Simulation summary

Calculations on Sr3Au2Sn2Pb2 (space group Cm) with MACE-MPA-0 (machine-learned potential) yield a transverse wave speed c_T in a polycrystalline solid of 1.375 km s⁻¹ and a θ_D^el of 146.8 K.